Calculations on fcc-Ir(111)/H/fcc-Ir(111) with an interfacial H areal density of 3.5 nm⁻² (sequence from the lowest layer up, close-packed rows parallel, top and bottom leads aligned) with r2SCAN (remark: this method missed its lab check; an idealized interface) yield a smallest work of separation among the possible fracture planes of 4.54 J/m2.

With PBEsol, we obtain for the (42-61) twin boundary in WC-type TaN (remark: not checked against measurements) a work of separation per unit area of 3.80 J/m2.

With r2SCAN, we obtain for hcp-Zr symmetric tilt GB, GB plane (10-16), tilt axis [1-210] (remark: not checked against measurements; r2SCAN puts another bulk phase lower) a work of separation per unit area of 2.95 J/m2.

With r2SCAN, we obtain for the Σ83 (735)[11-2] symmetric tilt grain boundary in rock-salt ZrN (remark: not checked against measurements) a work of separation per unit area of 2.84 J/m2.

Calculations on the bcc Mo(001) / 6.7 C atoms per nm² / bcc Mo(001) junction (listed from the bottom up, close-packed rows parallel) with RPBE (remark: the same calculation in r2SCAN missed its lab check; an idealized interface) yield a smallest work of separation among the possible fracture planes of 3.85 J/m2.